Simulation summary

According to DFT-r2SCAN, cubic Ti3CoAl2C in Fd-3m has an elastic constant C11 of 303 GPa, an elastic constant C12 of 112 GPa and an elastic constant C44 of 119 GPa.

At the r2SCAN+rVV10 level, tetragonal La5SbTe4 in I4/mmm shows a worst-axis ρ0λ of 21.3 ×10⁻¹⁶ Ω m².

At the DFT-r2SCAN level, orthorhombic TaRuB in Pmma shows a perceptual lightness L* of 79, a CIE 1976 a* coordinate of 0.00, a CIELAB b* (+ yellow, − blue) of 0.00 and a chroma (C*ab) of 0.00.

At the DFT-r2SCAN level, LaPtGe3 in I4mm shows a worst-axis ρ0λ of 42.2 ×10⁻¹⁶ Ω m².

According to DFT-r2SCAN, rhombohedral Sr3AgBiO6 in R-3c has a B0 of 91 GPa.

According to DFT-r2SCAN, monoclinic Ca3Ni2Zn4 in C2/m has an intraband plasma frequency of 4.11 eV, a square root of the mean-square Fermi velocity of 4.71 ×10⁵ m/s, an interconnect figure of merit ρλ of 14.7 ×10⁻¹⁶ Ω m², a lowest plasma frequency ωp of 3.77 eV, a maximum plasma frequency of 4.40 eV and a ρ0λ along the best axis of 13.0 ×10⁻¹⁶ Ω m².

At the DFT-r2SCAN level, PbPa2F11 in Ibam shows a magnetic polarization J of 0.044 T and a spin polarization P at the Fermi energy of 100 %.

At the DFT-r2SCAN level, tetragonal HfTiMoRh in P4mm shows an interband ε2 averaged over 800–2500 nm of 51.

At the DFT-r2SCAN level, Y3ScPd12 in P4/mmm shows an optical absorption per unit volume of a small spherical particle in water between 400 and 700 nm of 8.0 μm²/μm³ and an optical absorption per unit volume of a small spherical particle in water between 700 and 1350 nm of 5.6 μm²/μm³.

According to r2SCAN+rVV10, tetragonal Al2SiTe in I-42d has an elastic constant C11 of 89.0 GPa, an elastic constant C12 of 44.8 GPa, an elastic constant C13 of 44.3 GPa, an elastic constant C33 of 93.2 GPa, an elastic constant C44 of 41.3 GPa and an elastic constant C66 of 41.9 GPa.

According to r2SCAN+rVV10, La2AgGeSe5 in Cmc21 has an avg. Bader vol. (Ag) of 19.6 Å³, an avg. Bader vol. (La) of 22.0 Å³, an avg. Bader vol. (Ge) of 15.9 Å³ and an avg. Bader vol. (Se) of 29.0 Å³.

At the r2SCAN+rVV10 level, BaMnC in P4/nmm shows a worst-axis ρ0λ of 250 ×10⁻¹⁶ Ω m².

At the DFT-r2SCAN level, monoclinic La2RhGa3 in Cm shows an intraband plasma frequency of 3.13 eV, a square root of the mean-square Fermi velocity of 3.67 ×10⁵ m/s, an interconnect figure of merit ρλ of 21.0 ×10⁻¹⁶ Ω m², a lowest plasma frequency ωp of 2.30 eV, a maximum plasma frequency of 4.05 eV and a ρ0λ along the best axis of 13.2 ×10⁻¹⁶ Ω m².

At the DFT-r2SCAN level, tetragonal Ni12SiAs3 in P4/mmm shows a density of states at the Fermi level of 0.74 per eV per atom.

At the DFT-r2SCAN level, cubic Fe2VSn in Fm-3m shows an E_form of 0.0 eV atom⁻¹.

At the r2SCAN+U level, monoclinic Ni3TeO6 in P2_1/c shows an elastic constant C11 of 335 GPa, an elastic constant C12 of 128 GPa, an elastic constant C13 of 88.2 GPa, an elastic constant C22 of 306 GPa, an elastic constant C23 of 107 GPa and an elastic constant C33 of 205 GPa.

At the DFT-r2SCAN level, triclinic In4Sn3O12 in P1 shows an indium 5s occupation number per atom of 0.6, a mean energy of the filled indium 5s states measured from the valence band edge of -4.63 eV, an indium 5p occupation number per atom of 0.7, a mean energy of the filled indium 5p states measured from the valence band edge of -2.86 eV, a tin 5s occupation number per atom of 0.7 and a mean energy of the filled tin 5s states measured from the valence band edge of -6.19 eV.

According to r2SCAN+rVV10, triclinic KAg2NbBr8 in P-1 has a calculated bandgap energy of 0.4 eV.

According to r2SCAN+rVV10, monoclinic Cs2ZrBr4F2 in C2/m has a fluorine 2p occupation number per atom of 5.6 and a mean energy of the filled fluorine 2p states measured from the valence band edge of -3.52 eV.

According to DFT-r2SCAN, tetragonal HfTiIn2 in P4/mmm (remark: metallic, and in good metals electrons carry most of the heat) has a bulk-to-shear modulus ratio of 1.70, a longitudinal speed of sound of 4.35 km/s, a transverse elastic wave velocity vt of 2.50 km/s, an average sound velocity of 2.78 km/s, a Debye temp. of 303 K and a lower limit of lattice thermal conductivity of 0.70 W m⁻¹ K⁻¹.

At the DFT-r2SCAN level, orthorhombic Ca3In2Sn3 in Cmcm shows a N_3d(EF) of Ca in states/(eV·Ca atom) of 0.45, a N_5s(EF) of In in states/(eV·In atom) of 0.13, a N_5p(EF) of In in states/(eV·In atom) of 0.34, a N_5s(EF) of Sn in states/(eV·Sn atom) of 0.068 and a N_5p(EF) of Sn in states/(eV·Sn atom) of 0.42.

According to DFT-r2SCAN, TbCo4B in P6/mmm has an elastic constant C11 of 259 GPa, an elastic constant C12 of 117 GPa, an elastic constant C13 of 110 GPa, an elastic constant C33 of 318 GPa and an elastic constant C44 of 75.6 GPa.

According to DFT-r2SCAN, monoclinic Ti4V2Al3C3 in C2/c has an avg. Bader vol. (Ti) of 9.8 Å³, an avg. Bader vol. (V) of 10.5 Å³, an avg. Bader vol. (Al) of 20.2 Å³ and an avg. Bader vol. (C) of 12.0 Å³.

At the DFT-r2SCAN level, tetragonal MgTi2Ta in P4/mmm shows a principal EFG component Vzz at the Mg site of -0.57 ×10²¹ V/m², an asymmetry parameter of the electric field gradient at Mg of 0.00, a Mg NQCC (absolute value) of 2.72 MHz, a max. NQR freq. (Mg) of 0.817 MHz, a principal EFG component Vzz at the Ti site of 1.95 ×10²¹ V/m² and an asymmetry parameter of the electric field gradient at Ti of 0.00.

At the GW (G0W0@r2SCAN) level, rhombohedral SrCa3(CO3)4 in R32 shows a calculated direct band gap of 8.28 eV, a quasiparticle weight at the valence band maximum of 0.80, a Z factor at the conduction band edge of 0.87, a calculated Eg^SOC of 8.28 eV and a calculated minimum vertical band gap in the presence of SOC of 8.28 eV.

At the DFT-r2SCAN level, tetragonal Tb2Ni5C3 in P4/mbm shows an optical absorption per unit volume of a small spherical particle in water between 400 and 700 nm of 19 μm²/μm³ and an optical absorption per unit volume of a small spherical particle in water between 700 and 1350 nm of 6.0 μm²/μm³.

According to DFT-r2SCAN, lead vanadate fluorapatite (Pb5V3O12F) has an effective mass of electrons in the (001) plane of 4.3 m0 and an electron mass parallel to the c-axis of 3.3 m0.

At the r2SCAN+rVV10 level, monoclinic C7H4ClFO in P2_1/c shows a nearest-neighbour C–H distance of 1.08 Å, a nearest-neighbour C–O distance of 1.19 Å, a nearest-neighbour C–F distance of 1.35 Å, a nearest-neighbour spacing d(C–C) of 1.38 Å and a nearest-neighbour C–Cl distance of 1.81 Å.

At the DFT-r2SCAN level, monoclinic YPt2Zn2 in P2_1/m shows an electronic density of states N(EF) with SO coupling of 0.39 per eV per atom and a cohesive energy Ec including the spin-orbit interaction of 4.29 eV atom⁻¹.

At the DFT-r2SCAN level, LaIrZn2Al in Imm2 shows a N_5d(EF) of La in states/(eV·La atom) of 0.71, a N_4f(EF) of La in states/(eV·La atom) of 0.099, a N_5d(EF) of Ir in states/(eV·Ir atom) of 0.44, a N_3d(EF) of Zn in states/(eV·Zn atom) of 0.012 and a N_3p(EF) of Al in states/(eV·Al atom) of 0.52.

According to DFT-r2SCAN, WO3 in P212121 has a principal EFG component Vzz at the W site of 17.6 ×10²¹ V/m² and an asymmetry parameter of the electric field gradient at W of 0.33.

At the DFT-r2SCAN level, monoclinic Sb3O4Cl in P2/c shows a modulus of rigidity of 17.6 GPa, an E-modulus of 45.8 GPa, a Poisson ratio of 0.30, a density ρ of 5.26 g cm⁻³, a bulk modulus of elasticity of 37.6 GPa and an A^U of 1.3.